When O_i near the a-Al2O3/a-SiO2 interface (charge-dependent bonding (+1: 1 Al + 1 O, -2: 3 Al), 0.1 Å within a-SiO2 from interface 2) is calculated with HSE06 (remark: one site in one model; a metastable level; this method missed its lab check), the Franck–Condon (vertical) transition level from charge -1 to -2, above Ev of a-Al2O3 is 3.02 eV, the Franck-Condon shift in the final state of the -1 → -2 charge transition is 1.79 eV, the Franck–Condon (vertical) transition level from charge -2 to -1, above Ev of a-Al2O3 is 0.27 eV, the Franck-Condon shift in the final state of the -2 → -1 charge transition is 0.96 eV and the mass-weighted displacement ΔQ between charge states -1 and -2 is 4.2 amu^½ Å.